Task: estimate the scalar-relativistic r²SCAN result for the isolated neutral Sb–Au diatomic system (unrestricted formalism, lowest electronic state obtained).
Answer: spin-squared expectation value ⟨S²⟩ at 0.9 Å 0.00, spin-squared expectation value ⟨S²⟩ at 1 Å 0.00, spin-squared expectation value ⟨S²⟩ at 1.1 Å 0.00, spin-squared expectation value ⟨S²⟩ at 1.2 Å 2.01, spin-squared expectation value ⟨S²⟩ at 1.3 Å 2.01 and spin-squared expectation value ⟨S²⟩ at 1.4 Å 2.01

Q: What does transition-state theory on r²SCAN+rVV10 give for the reaction PhPO3H2 → C6H6O3P* + H* (by C-H scission; PhPO3H2 = phenylphosphonic acid) on bare Cu(111) (0.88 nm² cell, gas at 10 Pa) (remark: this method missed its lab check on sticking probabilities; with estimated vibrations)?
A: The log10 of the forward prefactor in s⁻¹ at 250 °C, with the adsorbed state as the initial state is 13.0 and the lg(k/s⁻¹) for the reaction starting from the adsorbed state, 250 °C is -1.4.

Task: estimate the harmonic transition-state theory on RPBE//rev-vdW-DF2 result for MoOCl4* → MoCl4* + O* on Mo(110) precovered with 5.3 H/nm² (1.12 nm² surface supercell) (remark: an adsorbed state may be short-lived; it may split as it lands; the saddle has no imaginary mode on a rigid slab; may be too fast, as any rise to the separated fragments isn't counted).
Answer: log10 k_fwd (s⁻¹) at 200 °C 12.6, log10 k_fwd (s⁻¹) at 300 °C 12.6 and log10 k_fwd (s⁻¹) at 400 °C 12.6

Q: What does r²SCAN give for S_{i} diffusion in TiSi2 (titanium disilicide) [Fddd, No. 70] (resting state: S_Si + kicked-out Si, values at the highest TS for 3D diffusion, S coordination: 4 Si + 5 Ti, off-lattice host Si)?
A: The lower local-mode energy ħω_⊥ of sulfur transverse to the path (frozen host) is 32 meV and the higher vibrational energy ħω of S perpendicular to the migration path (host atoms fixed) is 36 meV.

Task: estimate the LAK on r²SCAN geometries result for an O atom (bonded to 1 In, 1 Ga and 2 Zn; 3.87 Å from the defect) at an O vacancy (charge 0; the missing O was bonded to 1 In, 1 Ga and 2 Zn; nearest metals Zn at 1.8 Å, Ga at 2.1 Å, In at 2.5 Å, Zn at 2.6 Å and Zn at 2.9 Å) in amorphous multicomponent oxide with In, Ga and Zn cations in a mole ratio of 1:1:2 (remark: such values missed their lab check; a learned potential made the glass).
Answer: ¹⁷O quadrupole coupling constant (C_Q) -1.73 MHz

Task: estimate the transition-state theory on HSE06-D3(BJ)//r²SCAN+rVV10 result for the reaction O-[C3H9Si]* + Ru(EtCp)2 → O-Ru(EtCp)* + [C3H9Si]EtCp (Ru(EtCp)2 = bis(ethylcyclopentadienyl)ruthenium) at a full inhibitor layer of (dimethylamino)trimethylsilane (bound by SiMe3(NMe2) + H* → SiC3H9* + C2H7N; 2.5 per nm²), less one molecule per cell, on α-cristobalite SiO2(101) surface with a single-silanol density of 4.9 nm⁻² (surface cell area 1.63 nm², p = 10 Pa) (remark: not checked against measurements; a higher saddle may lie on the way; from a constrained structure, not a true saddle; with estimated vibrations).
Answer: lg(k/s⁻¹) for the reaction starting from the adsorbed state, 250 °C -26.6

Q: What does HSE06 give for the Al-vacancy pair (Al_{Ga}–V_{Ga}) in GaAs (gallium monoarsenide) (most stable configuration on the diffusion path) (remark: a rival form or path lies close; the same calculation in r2SCAN missed its lab check)?
A: The P_min (q = -3, EF at VBM), lowest principal value of the elastic dipole tensor Pij (P > 0 for expansion) is -6.3 eV, the P2 (principal elastic dipole components ordered P1 ≤ P2 ≤ P3, positive = expansive), q = -3, EF = E_VBM is -6.1 eV and the largest principal value of the elastic dipole tensor in charge state -3 with the Fermi level at the VBM (positive for lattice expansion) is -6.0 eV.

Q: What does transition-state theory on rev-vdW-DF2 with r²SCAN+rVV10's prefactor give for a single Ru adatom on monolayer MoS2 under 3% of biaxial tension (remark: the same calculation in r2SCAN+rVV10 missed its lab check on barriers)?
A: The hopping rate per path in the easiest direction at 25 °C is 0.030 s⁻¹, the hopping rate per path in the easiest direction at 100 °C is 21 s⁻¹, the hopping rate per path in the easiest direction at 250 °C is 39000 s⁻¹ and the hopping rate per path in the easiest direction at 400 °C is 2.5e+06 s⁻¹.

Task: estimate the RPBE//rev-vdW-DF2 result for the reaction Ta((CH3)3CN)(N(CH3)2)3* → Ta(N(CH3)2)3* + (CH3)3CN* on Al-terminated Al3Ta(110) (remark: this method puts whole depositions too far uphill).
Answer: reaction energy for separately adsorbed reactants and products -0.31 eV

Task: estimate the ωB97M-V without VV10//ωB97X-D3(BJ) result for gaseous Al(NH2)3 (name: triamidoaluminium).
Answer: μ 0.01 D

Task: estimate the r²SCAN+rVV10 result for a 5-layer stack of BN in Ab Bc Ca Ab Bc stacking (stacking notation starts at the bottom, capitals mark anions) (remark: not checked against measurements).
Answer: vacuum-aligned VBM at K (upper-side vacuum) -5.605 eV, VBM weight on layer 1 from the bottom 100 %, VBM weight on layer 2 from the bottom 0.00 %, VBM weight on layer 3 from the bottom 0.00 %, VBM weight on layer 4 from the bottom 0.00 % and VBM weight on layer 5 from the bottom 0.00 %

Q: What does r²SCAN ΔSCF on r²SCAN+rVV10 geometries give for a surface Al atom (bonded to 4 O; 2.4 Å below the adsorbate-free surface's top heavy atom) beside reacted HfCl4 (split into Cl3Hf (on Al and O) and Cl (on Al)) on bare amorphous Al2O3 (coverage 0.90 per nm²) (remark: its lab check passed, but had no case like this; one small patch, and a learned potential made the glass; its calibration, in a metal, may not carry over; other products may be lower)?
A: The Al 2p3/2 XPS binding energy referred to the vacuum level of the surface before adsorption and calibrated to a single measured peak is 80.43 eV.

Q: What does HSE06 on r²SCAN geometries give for positive (interstitial-type) Frank partial with an H interstitial in Si (elemental silicon) [Fd-3m, No. 227] (Burgers vector 1/3⟨111⟩, line along ⟨110⟩, fault plane (111), core structure: 5/7 ring, with every atom fourfold, one defect per 15.4 Å of line) (remark: the same calculation in r2SCAN missed its lab check)?
A: The defect–dislocation interaction energy at EF = Eg/2 above the VBM, attraction counted as positive, charge 0 at the core and +1 in bulk is 0.71 eV and the defect–dislocation interaction energy at defect charge q = +1, with attraction counted as positive is 0.68 eV.

Task: estimate the ωB97X-D3(BJ) result for gaseous Ti(NEt2)2⁺ (doublet, rearranged, cation of: bis(diethylamido)titanium).
Answer: shortest d(Ti–N) 1.855 Å

Task: estimate the r²SCAN-D4/SMD//B3LYP-D4 with no outer waters result for the aqueous equilibrium [Hg(NH3)5]²⁺ + NH3 ⇌ [Hg(NH3)6]²⁺ (remark: the same calculation in ωB97M-V/SMD missed its lab check; the method's mean absolute error on like measurements is 8.8 log units).
Answer: log10 of the complex formation constant at 25 °C -1.8

Q: What does r²SCAN+rVV10//rev-vdW-DF2 give for the reaction of adsorbed MoO(NH)Cl3 with adsorbed H to produce adsorbed MoO(NH)Cl2 and HCl on the Mo/N-terminated (001) surface of β-Mo2N (remark: this method puts whole depositions too far uphill)?
A: The reaction energy for separately adsorbed reactants and products is 1.15 eV.

Q: What does rev-vdW-DF2 give for a bilayer of H-WSTe (S-W-Te from the bottom) on WSe2 in AbA BcB stacking (sites lettered from the bottom, anions in capitals, strained to a common lattice) (remark: not checked against measurements)?
A: The out-of-plane potential difference (top minus bottom, in vacuum) is 1265.8 mV, the rigid-layer shear mode frequency is 16.5 1/cm and the interlayer breathing frequency ωLB in the rigid-layer model is 26.6 1/cm.

Task: estimate the PBE0-D3(BJ)//ωB97X-D3(BJ) result for the gas-phase reaction HF + cyclo[CH2SiH2CH2SiH2] → CH3SiH2CH2SiH2F (second reactant: a molecular model of a carbosilane ring of two Si; surface modeled: a low-k organosilicate) (remark: not checked against measurements).
Answer: enthalpy barrier at 298 K with respect to the free reactants on the singlet potential energy surface 89.2 kJ mol⁻¹

Task: estimate the optB88-vdW//rev-vdW-DF2 result for I-precovered Rh(111) (2.5 I per nm²) with adsorbed CH3C(O)CHC(CH2)O (1.57 nm² surface supercell) (remark: the same calculation in rev-vdW-DF2 missed its lab check on clean surfaces).
Answer: E_form (ref. CH4(g), H2O(g), H2(g)) 4.21 eV

Q: What does r²SCAN give for the Fe-P pair (Fe_{Ga}–P_{N}) in GaN (gallium mononitride) (charge +1, C3v symmetry, atom: the defect's P, with 1 Fe and 3 Ga as neighbours)?
A: The single-atom spring constant k_max along the stiffest direction with all other atoms clamped is 16.9 eV/Å², the middle eigenvalue of the on-site force-constant matrix with all other atoms held fixed is 16.8 eV/Å² and the lowest eigenvalue of the single-atom Hessian (all other atoms frozen) is 16.6 eV/Å².

Q: What does scalar-relativistic r²SCAN give for an isolated pair of neutral He and Cu atoms (lowest electronic state found, classical scattering by the repulsive part of the potential, Cu striking He at rest, by laboratory energy) (remark: not checked against measurements)?
A: The Sn at 1688 eV is 217 eV Å², the Sn at 5063 eV is 315 eV Å², the Sn at 16876 eV is 423 eV Å² and the Sn at 50629 eV is 458 eV Å².

Task: estimate the r²SCAN result for a regular Si-Si bond with added 2 H near the interface of Si4O5N2 on Si(001) (1.0 Å from interface 1 on the Si side) (remark: one site in one model; not checked against measurements).
Answer: binding energy (positive if bound) relative to 2 separate atoms of interstitial H 5.5 Å into the Si (Fermi level at the VBM of Si) 1.89 eV, binding energy (positive if bound) relative to 2 separate atoms of interstitial H 5.5 Å into the Si (Fermi level at mid-gap of Si) 2.64 eV and binding energy (positive if bound) relative to 2 separate atoms of interstitial H 5.5 Å into the Si (Fermi level at the CBM of Si) 2.78 eV

Task: estimate the LAK on r²SCAN geometries result for an O atom (bonded to 2 In and 2 Ga; 4.00 Å from the defect) at interstitial H (charge +1; as a hydroxyl; nearest metals Ga at 2.5 Å, In at 2.6 Å, In at 2.7 Å, In at 2.9 Å and Ga at 2.9 Å) in glassy InGaZnO4 (remark: such values missed their lab check; a learned potential made the glass; includes a lasting rearrangement of the glass).
Answer: ¹⁷O quadrupole coupling constant (C_Q) -1.52 MHz

Task: estimate the rev-vdW-DF2 result for the reaction Sc(acac)2* → Sc(acac)* + acac* on Sc/Si-terminated ScSi(010) (axes c < a < b) (acac: acetylacetonate) (remark: this method missed its lab check; the program warned about an electronic state; only an estimate, as no saddle converged).
Answer: Ea from the adsorbed reactant 2.00 eV